Calculated properties

Task: estimate the HSE06 result for wurtzite-structure GaN with 6.25% cation-site occupancy by germanium and 2.08% charge-compensating metal-site vacancies (stress-free, Ga44Ge3N48 SQS supercell, one configuration, monodomain) (remark: not checked against measurements).
Answer: C11 353 GPa, C12 127 GPa, C13 93 GPa, C33 385 GPa and C44 97 GPa